Zr₆CI₁₂ in R3̄, neutral hydrogen at an interstitial site (Hᵢ), 38-atom cell, chemical potentials of the pure elements by r²SCAN+rVV10 => E_f 0.28 eV
MgInBi in Pnma, neutral Bi-on-In antisite, 24-atom cell, from the pure elements by r²SCAN+SOC (remark: doubtful: it includes the strain energy of another functional's geometry) => E_f 0.54 eV
ordered TaW₀.₅Mo₀.₅ in F4̄3m, neutral missing tungsten atom (v_W), 32-atom cell, chemical potentials of the pure elements by AM05 (remark: doubtful: it includes the strain energy of another functional's geometry) => E_f 4.61 eV
Mg₃Sc₄Hf in P4/mmm, neutral missing scandium atom (v_Sc) (next to 8 Mg and 4 Sc), 32-atom cell, chemical potentials of the pure elements by r2SCAN meta-GGA => E_f 1.61 eV
ordered In₀.₅Ga₀.₅BP₂ in Amm2, neutral native gallium interstitial (Gaᵢ), 32-atom cell, chemical potentials of the pure elements by r²SCAN+SOC (remark: doubtful: it includes the strain energy of another functional's geometry) => E_f 3.26 eV
wurtzite zinc(II) sulfide in P6₃mc, neutral copper at an interstitial site (Cuᵢ), supercell size: 36 atoms, chemical potential limit: S-rich by optB88-vdW (remark: doubtful: it includes the strain energy of another functional's geometry) => E_f 3.22 eV
ordered InP₀.₁₂₅As₀.₇₅Sb₀.₁₂₅ in Cm, neutral antisite antimony on the arsenic sublattice (Sb_As) (site 5 of 6), 32-atom cell, chemical potentials of the pure elements by r²SCAN+D4 (remark: doubtful: it includes the strain energy of another functional's geometry) => E_f 0.42 eV
HfNi₁₁P in C2/m, neutral missing nickel atom (v_Ni) (next to 2 Hf, 9 Ni and 1 P), 26-atom cell, chemical potentials of the pure elements by MACE-MPA-0 (machine-learned potential) => E_f 1.14 eV
KLaGeS4 in P21, neutral Ge-on-S antisite (site 3 of 4), 28-atom cell, from the pure elements by mBEEF (remark: doubtful: it includes the strain energy of another functional's geometry) => E_f 4.15 eV
MgWPt₂ in P4/mmm, neutral missing platinum atom (v_Pt), 32-atom cell, chemical potentials of the pure elements by PET-MAD-S 1.6 (machine-learned potential) => E_f 2.80 eV
Mg₃VO₄ in P2/c, neutral lithium at an interstitial site (Liᵢ), 32-atom cell, chemical potentials of the pure elements by r2SCAN meta-GGA => E_f 5.81 eV
HfV6P4 in P-6m2, neutral V vacancy (11-fold site), 33-atom cell, from the pure elements by HSE06 hybrid DFT (remark: doubtful: it includes the strain energy of another functional's geometry) => E_f 2.86 eV